First-principles data

At the r²SCAN+rVV10 level, a bilayer of GaSe-type Ga2SeTe (Se-Ga-Ga-Te from the bottom) on ZrSe2 in AbC CbbC stacking (stacking order: bottom → top, anions: uppercase, in-plane lattices: strained to match) (remark: not checked against measurements) shows an energy relative to AbC AccA stacking of 77.62 meV per unit cell, an interlayer spacing between the facing atomic planes of 3.815 Å and an electrostatic potential step (vacuum above minus below) of 475.8 mV. At the transition-state theory with Eckart tunneling on PBE0-D3(BJ)//ωB97X-D3(BJ) level, the reaction of WBr5 with HCOOH to form W(HCOO)Br4 and HBr in the gas phase (remark: the same calculation in ωB97M-V missed its lab check on rates; strong spin-orbit coupling is left out) shows a log10 of the rate constant in cm³ molecule⁻¹ s⁻¹ (100 °C, high-pressure limit) of -16.8, a log10 of the rate constant in cm³ molecule⁻¹ s⁻¹ (200 °C, high-pressure limit) of -16.3, a log10 of the rate constant in cm³ molecule⁻¹ s⁻¹ (300 °C, high-pressure limit) of -16.0 and a log10 of the rate constant in cm³ molecule⁻¹ s⁻¹ (400 °C, high-pressure limit) of -15.7. At the DFT-HSE06 level, the F-F pair (F_O–F_i) in InGaZnO4 (space group P2/m) (cation-ordered structure, O site coordinated by 2 Ga + 2 Zn, average distance 1.99 Å, total magnetic moment 2 μB for q = +2 and 1 μB for q = +1, metastable configuration for q = +1) (remark: from an extrapolated curve; such values missed their lab check) shows a relaxation energy (charge +2, from the geometry of charge +1) of 1.09 eV and a Huang Rhys factor (charge +2, from the geometry of charge +1) of 35. According to RPBE on r²SCAN geometries, the recoil ejection of F from the surface of fluorinated α-Al2O3(0001), with 15.3 bridging F per nm², then modified (O replaced by 2 F: 0.7 per nm²) (outermost F atom with 1 F-Al bond to the surface, recoil along the outward surface normal, 1.37 nm² cell, 0 K) (remark: not checked against measurements) has a frozen-atom removal energy (to take neutral F far away with every atom frozen) of 6.80 eV. At the r²SCAN+rVV10 on rev-vdW-DF2 geometries level, an ordered monolayer of the alcohol C10H5F17O (R-OH → RO* + ½ H2, R = 1H,1H,2H,2H-perfluorodecyl) on Cu(100) (clean surface) (molecules packed at 2.63 per nm², 1 to a cell) (remark: this kind of calculation missed its lab check; such changes were mostly too negative) shows a change in work function on coating of -0.26 eV. At the DFT-r2SCAN level, a freestanding [100]-oriented nanowire, 0.6 nm in diameter, of CoSi2 (space group Fm-3m) (12 atoms per unit cell, composition Co4Si8, T = 300 K, transport along the wire axis) (remark: not checked against measurements; partly reconstructed from the ideal cut; magnetic here, unlike the bulk, perhaps spuriously; another spin state competes; another spin state is nearly tied, and may conduct very differently) shows a ballistic conductance (Fermi level shifted by -0.2 eV) of 1.10 G₀, a ballistic conductance (Fermi level shifted by -0.1 eV) of 0.441 G₀ and a ballistic conductance (Fermi level shifted by +0.1 eV) of 0.327 G₀. According to r²SCAN on HSE06 geometries, La on Zr's site next to interstitial H in HfZrO4 (space group Pc) (polar orthorhombic phase, Hf and Zr in alternate (001) planes, charge -1, spin 1/2, about C1 symmetry, nucleus: O with 2 Zr at 2.02 to 2.24 Å, 1 Hf at 2.09 Å and 1 H at 2.12 Å, 2.24 Å from the atom with the most spin) (remark: this charge is never the stable one) has a quadrupole coupling eQVzz/h of ¹⁷O of 1.75 MHz and a net spin on the atom (in its Voronoi cell) of 0.046 electrons. At the optB88-vdW//rev-vdW-DF2 level, COOH adsorbed on the Al-terminated NiAl(100) surface (remark: the same calculation in rev-vdW-DF2 missed its lab check) shows a formation energy (against H2O(g), CH4(g) and H2(g)) of 0.21 eV. According to DD-PBE0 on HSE06 geometries, Cd on Ge's site in diamond-cubic Ge (space group Fd-3m) (at the measured lattice, charge 0, spin 1, about C3v symmetry, nucleus: Ge with 4 Ge at 2.45 to 2.46 Å, 3.94 Å from the atom with the most spin, mean of 6 alike) (remark: probably depends on the cell's size; sensitive to the k-mesh; the isotropic part lacks core polarization) has an isotropic ⁷³Ge hyperfine coupling a of -1.12 MHz and an axial ⁷³Ge hyperfine coupling b (A∥ = a + 2b) of -0.92 MHz. According to PBE0-D3(BJ)//ωB97X-D3(BJ), the gas-phase dissociation Co(CO)2(NO)(SMe2) → Co(CO)2(NO) + Me2S (remark: not checked against measurements) has a bond dissociation energy at 0 K of 1.17 eV. According to optB88-vdW//rev-vdW-DF2, WO2Cl2(ads) → WOCl2(ads) + O(ads) on WSi2(112) (tetragonal, Si termination, W precoverage 18.5 nm⁻²) (1.24 nm² of surface per periodic cell) (remark: the same calculation in rev-vdW-DF2 missed its lab check on clean surfaces' barriers; the surface itself rearranges; an adsorbed state may be short-lived; it may split as it lands; the barrier may be too high, as the path starts above the reactants' lowest state; the layer is metastable; only an estimate, as no saddle converged; further bonds break past the saddle) has an activation barrier from the adsorbed reactant of 1.24 eV. According to HSE06 on r²SCAN+rVV10 geometries, hexagonal AlN (layered, basal planes fixed flat) with site occupancies of 2.08% Ca (cation) and 2.08% O (anion) (0 GPa, Al47CaN47O quasirandom supercell, single configuration) (remark: not checked against measurements) has an energy relative to the wurtzite phase of 212.6 meV per formula unit.